DFT results

| compound | case | functional | remark | result |
|---|---|---|---|---|
| Sn(NMe2)4 adsorbed on bare amorphous InGaZnO4 | coverage 0.86 per nm², intact | RPBE-D3//r2SCAN+rVV10 | not checked against measurements; one small patch, and a learned potential made the glass | adsorption energy E_ads (negative = exothermic) -3.09 eV |
| NH3 on O/Rh(111) at an O precoverage of 9.9 atoms/nm² | 1.01 nm² cell | r2SCAN+rVV10//rev-vdW-DF2 | the same calculation in rev-vdW-DF2 missed its lab check on clean surfaces; the layer rearranges into a higher form than its reference, and a lower one may exist; the search may have missed a lower arrangement of the layer; the slab's lower magnetic state isn't used | E_ads (negative if bound) -1.38 eV; adsorption energy penalty vs. the clean surface (positive = weaker binding) -0.13 eV |
| HF on Si(111) terminated by one Cl atom per surface Si atom | coverage 0.87 per nm², intact | r2SCAN+rVV10 | not checked against measurements | adsorption energy E_ads (negative = exothermic) -0.17 eV |
| MoCl5 adsorbed on 4H-SiC(0001), with one OH on each top Si atom | coverage 1.02 per nm², intact | r2SCAN+rVV10 | not checked against measurements; the gap nearly closes, so it's sensitive to the cell and method; an idealized termination | adsorption energy E_ads (negative = exothermic) -0.50 eV |
| TiCl4/ZrN(100), clean surface | coverage 0.73 per nm², intact | vdW-DF2 | the same calculation in r2SCAN+rVV10 missed its lab check | adsorption energy E_ads (negative = exothermic) -4.76 eV |
| SiH4 on unpassivated NiSi(010) in Pnma notation (short axis = b) | coverage 0.89 per nm², intact | r2SCAN+rVV10 | not checked against measurements; the thin slab distorts; the surface is metastable, as it has a lower form; at best metastable, as a reacted form is lower in r2SCAN+rVV10 | adsorption energy E_ads (negative = exothermic) -0.95 eV |
| I2 adsorbed on Si-terminated TaSi2(10-12) | - | RPBE//rev-vdW-DF2 | the same calculation in rev-vdW-DF2 missed its lab check | E_ads (negative if bound) -0.29 eV; ΔE_f [HI(g)/H2(g) reference] -0.22 eV |
| CH4 adsorbed on the mixed aluminum/nickel-terminated (110) face of NiAl already covered with 8.5 CH3 species per square nanometer | 0.94 nm² cell | optB88-vdW//rev-vdW-DF2 | the same calculation in rev-vdW-DF2 missed its lab check on clean surfaces | E_ads (negative if bound) -0.18 eV; adsorption energy penalty vs. the clean surface (positive = weaker binding) -0.04 eV |
| GaMe3 adsorbed on hydroxylated wurtzite ZnO(10-10), with 3.0 terminal OH, 3.0 bridging OH and 3.0 H2O per nm² | coverage 0.75 per nm², intact | HSE06-D3//r2SCAN+rVV10 | not checked against measurements; a bond of the surface opens | adsorption energy E_ads (negative = exothermic) -1.04 eV |
| CF3COOH on an a-HfO2 surface with an OH density of 6.7 nm⁻² | coverage 0.84 per nm², intact | r2SCAN+rVV10 in VASP | not checked against measurements; one small patch, and a learned potential made the glass; at best metastable, as a reacted form is lower in r2SCAN+rVV10; a bond of the surface opens | adsorption energy E_ads (negative = exothermic) -1.36 eV |
| SiCl4 adsorbed on Si-terminated tetragonal MoSi2(112) | - | r2SCAN+rVV10//rev-vdW-DF2 | the same calculation in rev-vdW-DF2 missed its lab check | E_ads (negative if bound) -0.42 eV; energy of formation from HCl(g), SiH4(g) and H2(g) -3.75 eV |
| adsorbed H2S on a bare β-Ga2O3 (010) surface | coverage 0.73 per nm², intact | HSE06-D3//r2SCAN+rVV10 | not checked against measurements; the surface is metastable, as it has a lower form; at best metastable, as a reacted form is lower in r2SCAN+rVV10 | adsorption energy E_ads (negative = exothermic) -1.05 eV |
| AlCl3 on the bare (111) surface of bixbyite Y2O3 | coverage 0.52 per nm², intact | RPA+rSE@PBEsol//r2SCAN+rVV10 | not checked against measurements; counts from the monomer, though the vapour can be largely dimers; at best metastable, as a reacted form is lower in r2SCAN+rVV10 | adsorption energy E_ads (negative = exothermic) -3.91 eV |
| HfCp(NMe2)3 adsorbed on diamond(100)-(2×1), with one H on each dimer atom | coverage 0.99 per nm², intact | RPBE-D3//r2SCAN+rVV10 | not checked against measurements | adsorption energy E_ads (negative = exothermic) -0.72 eV |
| H2S on a-Al2O3 with 7.2 F per nm² | coverage 0.90 per nm², intact | ωB97M-V//r2SCAN+rVV10 | not checked against measurements; one small patch, and a learned potential made the glass; the surface is metastable, as it has a lower form; a bond of the surface opens | adsorption energy E_ads (negative = exothermic) -0.86 eV |
| NbCl5 adsorbed on bare anatase TiO2(101) | coverage 0.86 per nm², intact | HSE06-D3//r2SCAN+rVV10 | not checked against measurements; at best metastable, as a reacted form is lower in r2SCAN+rVV10 | adsorption energy E_ads (negative = exothermic) -2.34 eV |
| HCl adsorbed on Si-terminated C54-TiSi2(111) precovered with 7.3 Cl per nm² | 1.36 nm² cell | optB88-vdW//rev-vdW-DF2 | the same calculation in rev-vdW-DF2 missed its lab check on clean surfaces; the surface itself rearranges; the layer rearranges into a lower form than its reference; the layer has a lower arrangement that the search missed; may include a further rebuilding of the surface | E_ads (negative if bound) -0.29 eV; adsorption energy penalty vs. the clean surface (positive = weaker binding) -0.04 eV |
| HF adsorbed on Ge(100)-(2×1), with one H on each dimer atom | coverage 0.78 per nm², intact | RPBE-D3//r2SCAN+rVV10 | not checked against measurements | adsorption energy E_ads (negative = exothermic) -0.17 eV |
| Cl2 on an unsupported h-BN monolayer | coverage 0.74 per nm², intact | ωB97M-V//r2SCAN+rVV10 | not checked against measurements | adsorption energy E_ads (negative = exothermic) -0.19 eV |
| NMe3 adsorbed on bare RuO2(110) | coverage 0.85 per nm², intact | r2SCAN+rVV10 | this method missed its lab check; the slab's magnetism is unchecked; the slab's magnetism is probably much exaggerated | adsorption energy E_ads (negative = exothermic) -1.88 eV |
| BCl3 adsorbate on NH2/NH-terminated β-Si3N4(0001) (6.0 NH2 nm⁻², 6.0 NH nm⁻²) | coverage 0.67 per nm², intact | HSE06-D3//r2SCAN+rVV10 | not checked against measurements | adsorption energy E_ads (negative = exothermic) -1.82 eV |
| Ru(PhEt)(chd) adsorbed on Ru(0001) precovered with 5.0 O per nm² | 1.59 nm² cell, PhEt: ethylbenzene, chd: 1,3-cyclohexadiene | optB88-vdW//rev-vdW-DF2 | the same calculation in rev-vdW-DF2 missed its lab check on clean surfaces | E_ads (negative if bound) -1.76 eV; adsorption energy penalty vs. the clean surface (positive = weaker binding) 0.09 eV |
| MoO2F on Si/Mo(110) at an Si precoverage of 16.9 atoms/nm² | 1.12 nm² cell | rev-vdW-DF2 | this method missed its lab check on clean surfaces; the surface itself rearranges; the layer rearranges into a higher form than its reference, and a lower one may exist; an adsorbed state may be short-lived | E_ads (negative if bound) -3.16 eV; adsorption energy penalty vs. the clean surface (positive = weaker binding) 2.15 eV |
| Br2 adsorption complex on an isolated two-dimensional MoS2 single layer | coverage 0.72 per nm², intact | HSE06-D3//r2SCAN+rVV10 | not checked against measurements | adsorption energy E_ads (negative = exothermic) -0.46 eV |